Q: What does r2SCAN meta-GGA give for tetragonal Mo5Nb3 [P4/mmm, no. 123]?
A: The ⟨γ⟩_Wulff is 2.96 J m⁻², the equilibrium crystal shape (ECS) flatness is 1, the elongation ratio of the Wulff shape is 1.02, the degree of sphericity of the equilibrium crystal habit is 0.96 and the energy of formation of a 5 nm nanocrystal is 0.254 eV atom⁻¹.